{"compound": "HfTiInAl", "space_group": "P4mm", "system": "zirconium atom occupying a hafnium lattice site (Zr_Hf), 1 in 8", "method": "r²SCAN", "substitutional energy [eV]": -0.25}
{"compound": "delafossite CuInO₂", "space_group": "R3̄m", "system": "calcium atom occupying an indium lattice site (Ca_In), 1 in 7", "method": "r2SCAN-L", "remark": "doubtful: it includes the strain energy of another functional's geometry", "substitutional energy [eV]": -2.42}